DFT results

trigonal Pb₂CGe (space group #156)
functional: PET-OMat-S (machine-learned potential)
elastic tensor component C44: 17.26 GPa
VRH Poisson's ratio: 0.363
longitudinal sound speed in the polycrystalline material: 2.841 km/s
transverse elastic wave velocity in the polycrystal: 1.318 km/s
Debye temperature derived from elastic moduli: 148.9 K